Calculated properties

r2SCAN+rVV10 predicts that monoclinic C16H8N6 (P21/c) has an average Bader charge of C of 0.26 e, an average Bader charge of H of 0.10 e and an average Bader charge of N of -0.83 e. r2SCAN predicts that RuO2 (P42/mnm) has an interband imaginary permittivity ε″ at 3 eV of 5.9 and an interband imaginary permittivity ε″ at 5 eV of 5.1.